Computed values

Ta (Im-3m, cubic), randomly distributed substitutional Ge on Ta sites, 12.0 defects per 100 lattice sites
functional: GGA-PBEsol
typical Ge–Ge NN distance: 3.33 Å
typical separation of Ge from its nearest Ta neighbour: 2.73 Å
typical Ta–Ta NN distance: 2.78 Å

Cu (Fm-3m), randomly placed Ge atoms on Cu sites, 2.9 per 100 lattice sites
functional: GGA-PBEsol
typical Ge–Ge NN distance: 3.96 Å
typical separation of Ge from its nearest Cu neighbour: 2.52 Å
typical Cu–Cu NN distance: 2.51 Å